With HISS, we obtain for lanthanum yttrium oxide [No. 12] (remark: doubtful: the cell and its end members may not have kept one structure) an energy of mixing from La2O3 and Y2O3 in the P-3m1 structure of 30.47 meV/atom.